Calculated properties

When Br⁺ fragment ion production via e⁻ + ReBr2 → ReBr + Br⁺ + 2e⁻ in the gas phase is calculated with PBE0-D3(BJ)//ωB97X-D3(BJ) (remark: not checked against measurements; a ground state's spin is unsure), the minimum energy thermochemically required for the reaction at 0 K is 15.87 eV.
When the F_{P} defect in zinc blende BP (charge +1, 1 unpaired electron, F relaxed off the site, no free-carrier scattering, 1e20 defects/cm³) is calculated with PBEsol (partly with r2SCAN force constants) + T-matrix and Boltzmann transport (remark: the same calculation in r2SCAN missed its lab check on dopants that give free carriers; leaves out scattering by the defect's spin or reorientation; from a small supercell, whose images affect the defect strongly), the average inverse phonon lifetime due to defects at 1.5 THz is 0.41 ns⁻¹, the average inverse phonon lifetime due to defects at 2 THz is 1.4 ns⁻¹, the average inverse phonon lifetime due to defects at 3 THz is 11 ns⁻¹, the average inverse phonon lifetime due to defects at 4 THz is 210 ns⁻¹, the average inverse phonon lifetime due to defects at 6 THz is 130 ns⁻¹ and the average inverse phonon lifetime due to defects at 8 THz is 150 ns⁻¹.
We ran HSE06 ΔSCF on r2SCAN+rVV10 geometries on a C atom (bonded to 3 H and O; one of 4 alike) of intact adsorbed Sn(OMe)4 on (101) face of alpha-cristobalite SiO2 carrying 4.9 hydroxyls per square nanometre as single silanols (coverage 0.61 per nm²) (remark: not checked against measurements) and found that its core-level C 1s binding-energy shift (relative to C bonded to 3 H and O in gaseous Sn(OMe)4) is -0.54 eV.
We ran r2SCAN-D4/SMD//B3LYP-D4 with no outer waters and a literature proton hydration energy on the dissociation of [Mn(NH3)(H2O)5]³⁺ into [Mn(NH3)(OH)(H2O)4]²⁺ and H⁺ in water (remark: the same calculation in ωB97M-V/SMD missed its lab check; the method's mean absolute error on like measurements is 4.0 log units) and found that its pKa (25 °C) is -8.9.
When the gas-phase dissociative electron attachment e⁻ + HfCpH → HfH⁻ + Cp is calculated with B2GP-PLYP-D3(BJ)//ωB97X-D3(BJ) (remark: not checked against measurements; a ground state's spin is unsure; a structure keeps a stray imaginary mode), the minimum energy thermochemically required for the reaction at 0 K is 4.46 eV.
We ran HISS on O-vacancy defect near the interface of an amorphous SiO2 film on amorphous InGaZnO4 (model #2) (1.8 Å into the amorphous SiO2 from interface 2, total charge 0, reaction: the O vacancy + H2 → 2 H on its cations) (remark: one path at one site in one model; may include a change elsewhere in the stack; not checked against measurements) and found that its activation energy of the forward reaction is 1.85 eV, its activation energy of the reverse reaction is 2.28 eV and its ΔE_rxn is -0.44 eV.
When (CH3)3CNH2 on the N/Ti-terminated (100) surface of TiN is calculated with r2SCAN+rVV10//rev-vdW-DF2 (remark: the same calculation in rev-vdW-DF2 missed its lab check), the Ead (negative = bound) is -1.21 eV and the E_f [CH4(g)/NH3(g)/H2(g) reference] is 1.72 eV.
We ran HSE06 (partly with r2SCAN force constants) + T-matrix and Boltzmann transport on the O_{P} defect in In1 P1 (charge -1, no free-carrier scattering, 1e20 defects/cm³) (remark: the same calculation in r2SCAN missed its lab check on dopants that give free carriers; the defect's scattering is probably a little low; from a small supercell, whose images affect the defect strongly) and found that its mean inverse phonon lifetime at 0.5 THz from defect-induced force-constant changes alone is 0.092 ns⁻¹, its mean inverse phonon lifetime at 1 THz from defect-induced force-constant changes alone is 2.5 ns⁻¹, its mean inverse phonon lifetime at 1.5 THz from defect-induced force-constant changes alone is 83 ns⁻¹, its mean inverse phonon lifetime at 2 THz from defect-induced force-constant changes alone is 67 ns⁻¹ and its mean inverse phonon lifetime at 3 THz from defect-induced force-constant changes alone is 55 ns⁻¹.
We ran rev-vdW-DF2//r2SCAN+rVV10 on the reaction C4H12NOSi* + H2 → C4H13NOSi + H* at a full inhibitor layer of bis(dimethylamino)dimethylsilane (bound by SiMe2(NMe2)2 + H* → SiC4H12N* + C2H7N; 1.4 per nm²) on Cu2O(100) with 5.6 bridging OH/nm² (model of native copper oxide) (1.43 nm² cell) (remark: r2SCAN+rVV10 missed its lab check on layers' densities and losses) and found that its energy barrier with respect to the adsorbed state is 0.92 eV, its TS energy relative to separated reactants is 0.89 eV, its E(adsorbed products) − E(separated reactants) is 0.75 eV, its overall reaction energy, separated reactants to separated products is 0.79 eV and its E_des of the gaseous product is 0.04 eV.
We ran r2SCAN+rVV10 on polar orthorhombic (Pca21) Hf0.5Zr0.5O2 with Al on 6.25% of the cation sites and compensating vacancies on 1.56% of the O sites ((001) film at +1% biaxial strain, one quasi-random Hf15Zr15Al2O63 cell, single domain, axis 1 the long one and 3 along the polarization as counted from fluorite) (remark: not checked against measurements) and found that its clamped-film piezoelectric coefficient d33,f along the film normal is -3.92 pm/V.
When the aqueous oxidation of the Si-Si bond of SiH2-Si on an edge of a ten-atom cage cut from silicon and capped with H, as on a (100) face (a cluster model of silicon) by peracetic acid (3 further explicit waters, etchant at 1 mol/L, one-step oxidation) is calculated with r2SCAN-D4/SMD//B3LYP-D4 (remark: this method missed its lab check), the ΔGRC relative to isolated reactants (T = 25 °C) is 25.7 kJ/mol, the Gibbs energy of the transition state relative to the separated reactants (2 Si-O bonds form, Si-Si breaks, O-O breaks and H transfer, 25 °C) is 76.6 kJ/mol and the ΔGPC relative to isolated reactants (T = 25 °C) is -427.0 kJ/mol.
We ran HSE06 (relaxed in HSE06) + transition-state theory with r2SCAN prefactors on interstitial H in amorphous In-Zn oxide (In:Zn = 1:3) (153-atom sample no. 6) (remark: a learned potential made the glass; the activation energy is too high, to judge by measurements) and found that its log₁₀ Dq (cm² s⁻¹), q = +1, at 100 °C is -21.9, its log₁₀ Dq (cm² s⁻¹), q = +1, at 200 °C is -17.5, its log₁₀ Dq (cm² s⁻¹), q = +1, at 300 °C is -14.7 and its log₁₀ Dq (cm² s⁻¹), q = +1, at 400 °C is -12.7.
We ran HSE06-D3(BJ)//r2SCAN+rVV10 with a CCSD(T) cluster correction on the etch step (*Si)Ge(OH)3 + H2O(g) → *SiH + Ge(OH)4(g) (H2O breaking the last Ge-Si back bond; once the site has reacted with 2 H2O) on (100)-oriented Si0.5Ge0.5 with a 2×1 surface whose dimer atoms each carry one H (at the Ge that starts bonded to O at 1.78, O at 1.79, O at 1.80 and Si at 2.39 Å, whose 2.39 Å bond breaks, 1.22 nm² cell) (remark: not checked against measurements; may include the relief of strain in an etched pit; one random arrangement of the alloy) and found that its overall reaction energy (isolated reactants to isolated products) is 0.09 eV, its energy change on forming the adsorbed products from the separated reactants is -0.39 eV and its desorption energy E_des of the volatile product is 0.48 eV.
We ran r2SCAN on wurtzite Al0.67Sc0.33N with Si on 2.08% of the cation sites and C on 2.08% of the anion sites (stress-free, one quasi-random Al31Sc16SiCN47 cell) and found that its piezoelectrically stiffened longitudinal sound velocity along the c axis is 8.86 km/s.
When H3O⁺-mediated Si–O bond hydrolysis in Si(OSiH3)(OH)F–OSiH3 (SiO2 cluster model) in aqueous solution (3 further explicit waters, etchant at 1 mol/L, associative path) is calculated with ωB97M-V/C-PCM//B3LYP-D4 (remark: this method missed its lab check; probably too high, as the hydronium must stay beside the bond), the Gibbs free energy of activation ΔG‡ at 25 °C for the greatest climb from the reactants or any previously reached minimum is 92.6 kJ/mol and the common logarithm of the transition-state theory (TST) rate per bond per second in 1 molar etchant at 25 °C is -3.4.
We ran scalar-relativistic Hartree-Fock on a single gas-phase pair of neutral Lu and Hf atoms (lowest electronic state found, head-on collision, by centre-of-mass energy) (remark: not checked against measurements) and found that its internuclear separation at closest approach for E = 300 eV is 0.971 angstrom, its internuclear separation at closest approach for E = 1000 eV is 0.746 angstrom and its internuclear separation at closest approach for E = 3000 eV is 0.569 angstrom.